TASK run on Ge6 Hf4 Ru7 (Im3̄m, #229), niobium-for-hafnium substitution (NbHf), 1-in-8 replacement finished: N(E) within ~0.4 eV of EF = 0.461 states/eV per atom
GGA-PBEsol run on Al3 Au2 Hf2 Rh1 Zr1 (Amm2, #38) finished: cell volume per atom = 17.5 Å³/atom
HSE run on perovskite strontium ferrate(IV), neutral vacancy on the strontium sublattice (VSr), 35-atom host supercell, chemical potentials taken from the elemental phases (remark: doubtful: it includes the strain energy of another functional's geometry) finished: formation energy = 9.63 eV
PET-OMat-S (machine-learned potential) run on Al6 C1 N5 Ti12 (P3̄1m, #162) finished: G_VRH = 106.9 GPa, E_Hill = 256.0 GPa, maximum phonon frequency at Γ (simulation cell) = 669.8 cm⁻¹, mixing energy relative to Ti₂AlN and Ti₂AlC in the P63/mmc structure = -4.126 meV per atom, VRH Poisson's ratio = 0.197, longitudinal sound speed in the polycrystalline material = 8.188 km s⁻¹